Computed values

DFT-r2SCAN gives NbZnAl (No. 74) a CIELAB lightness L* of 77, a CIELAB red-green coordinate a* of 0.00, a CIE b* of 0.00 and a chroma in the CIE L*a*b* colour space of 0.00.

DFT-HSE06 gives Rb3Sr(BO3)2 (No. 164) a calculated band gap in one spin channel of 5.23 eV.

r²SCAN+rVV10 shifted to the HSE06 gap gives K4EuP2S8 (No. 72) a zero-frequency electronic refractive index of 1.98, an optical permittivity ε_opt of 3.91, an optical constant n at 589 nm of 2.05, a birefringence in the long-wavelength limit of 0.049, a birefringence Δn at 589 nm of 0.067 and an absorption threshold for vertical transitions at α = 1 μm⁻¹ of 2.67 eV.

r²SCAN+rVV10 gives K2ZnGeS4 (I-4) a magnitude of C_Q(Ge) of 17.5 MHz, a highest nuclear quadrupole resonance frequency of germanium of 2.92 MHz, an EFG V_zz (S) of 14.4 ×10²¹ V/m², a quadrupole asymmetry parameter for sulfur of 0.30, a magnitude of C_Q(S) of 24.2 MHz and a highest nuclear quadrupole resonance frequency of sulfur of 12.3 MHz.

r²SCAN+rVV10 gives Ag4HfTe4 (No. 121) an electron effective mass m* of 0.73 m_e.

DFT-r2SCAN gives Sc6Ir2O (No. 14) a (ρλ)_max (worst transport axis) of 36.9 ×10⁻¹⁶ Ω m².

r²SCAN+rVV10 gives Sb3As (Pmm2) a CIELAB lightness L* of 89, a CIELAB red-green coordinate a* of -2, a CIE b* of -1 and a chroma in the CIE L*a*b* colour space of 2.

r²SCAN+rVV10 predicts that RbSb2Te4 (No. 2) has a mean Rb Bader volume of 29.7 Å³, a mean Sb Bader volume of 27.8 Å³ and a mean Te Bader volume of 41.4 Å³.